DFT results

## reaction MoCp2Cl2* → Mo(cyclo[CCHCHCHCH])CpCl2* + H* on Mo(110) precovered with 11.4 Si per nm², A = 1.75 nm²
RPBE//rev-vdW-DF2 results
remark: the surface itself rearranges; the reactant is unbound in this method, so this means little
activation barrier from the adsorbed reactant: 1.13 eV

## CHCCHCCF2(ads) → CCCHCCF2(ads) + H(ads) on Al/Cu-terminated θ-CuAl2(101)
rev-vdW-DF2 results
remark: this method missed its lab check; the surface itself rearranges
activation barrier from the adsorbed reactant: 1.28 eV
energy of the transition state relative to the gas-phase reactant: -1.81 eV

## HCOOH* → HCOO* + H* on Rh(111) with 1.3 hfac ligands per nm² preadsorbed, 1.57 nm² cell, hfac: hexafluoroacetylacetonate
r2SCAN+rVV10//rev-vdW-DF2 results
remark: the same calculation in rev-vdW-DF2 missed its lab check on clean surfaces' barriers; the slab's lower magnetic state isn't used
activation barrier from the adsorbed reactant: 0.47 eV
reverse activation barrier from the separately adsorbed products: 1.17 eV

## α-hydrogen elimination Ru(C2H5)Cp(CO)2* → Ru(CH3CH)Cp(CO)2* + H* over Ru(0001) precovered with 7.5 CO per nm², A = 1.59 nm²
r2SCAN+rVV10//rev-vdW-DF2 results
remark: the same calculation in rev-vdW-DF2 missed its lab check on clean surfaces' barriers
activation barrier from the adsorbed reactant: 0.33 eV
energy of the transition state relative to the gas-phase reactant: -2.60 eV
energy of the transition state less that on the clean surface, both relative to the gas: 0.46 eV

## the reaction Al(CH3CH(CH2)CH3)2(acac)* → Al(CH3CH(CH2)CH3)2* + acac* on Al-terminated NiAl(100), acac: acetylacetonate
r2SCAN+rVV10//rev-vdW-DF2 results
remark: the same calculation in rev-vdW-DF2 missed its lab check; only an estimate, as no saddle converged
activation barrier from the adsorbed reactant: 1.19 eV
energy of the transition state relative to the gas-phase reactant: -2.58 eV

## the reaction HCOOH* → COOH* + H* on Ir(111) precovered with 2.9 CH2CHCH2 per nm², 1.03 nm² cell
rev-vdW-DF2 results
remark: this method missed its lab check on clean surfaces' barriers
activation barrier from the adsorbed reactant: 0.66 eV
reverse activation barrier from the separately adsorbed products: 1.43 eV
energy of the transition state less that on the clean surface, both relative to the gas: 0.12 eV

## Me-amd loss from adsorbed Al(Me-amd)Cl2, giving AlCl2* + Me-amd*, on Al/Ru-terminated RuAl(110), Me-amd: N,N'-dimethylacetamidinate
optB88-vdW//rev-vdW-DF2 results
remark: the same calculation in rev-vdW-DF2 missed its lab check; the top lies below the separated reactants or products
activation barrier from the adsorbed reactant: 0.09 eV
energy of the transition state relative to the gas-phase reactant: -2.06 eV